DFT results

Compound & Space group & Method & Result \\
\hline
PbSr$_{2}$BaF$_{8}$ & I4/mmm & r²SCAN & nearest-neighbour Sr–F distance 2.53 Å; nearest-neighbour Pb–F distance 2.57 Å; nearest-neighbour Ba–F distance 2.64 Å \\
Ni$_{3}$Sc$_{4}$Si & Pmm2 & r²SCAN & nearest-neighbour Ni–Si distance 2.42 Å; d$_{NN}$(Ni–Ni) 2.48 Å; nearest-neighbour Sc–Ni distance 2.66 Å \\
triclinic Al$_{11}$Mn$_{4}$ & - & r²SCAN & nearest-neighbour Mn–Al distance 2.42 Å \\
Cu$_{2}$Pt$_{4}$Co & Cmmm & r²SCAN & d$_{NN}$(Cu–Cu) 2.37 Å; nearest-neighbour Pt–Cu distance 2.60 Å; d$_{NN}$(Co–Co) 2.68 Å \\